First-principles data

When an atomically thin sheet of Sn2S3Se [Cm] (thickness 1 layer) is calculated with PBEsol+D3(BJ) (remark: doubtful), the mean electron effective mass is 0.35 m_e.

We ran PBE+D3(BJ) on AuCuO4F2 [C2] and found that its mean electron effective mass is 0.91 m_e.

When AlGa2B3N3P3 [P31m] is calculated with revPBE, the mean electron effective mass is 0.26 m_e.

We ran PBE on SnGe2SiO8 [C2] and found that its mean electron effective mass is 0.57 m_e.

We ran r2SCAN on an atomically thin sheet of Sn3S2Se4 [R3] (layer count 2) and found that its mean electron effective mass is 0.34 m_e.

When Cs2Pt3S2Se2 [Fmm2] is calculated with PBEsol (remark: doubtful), the mean electron effective mass is 0.96 m_e.

When ScAlPb4Nb2O12 [Amm2] is calculated with TPSS (remark: doubtful), the mean electron effective mass is 0.93 m_e.

We ran r2SCAN+D3(BJ) on a sheet of Sn3SSe5 [Cm] (2 layers) (remark: doubtful) and found that its mean electron effective mass is 0.32 m_e.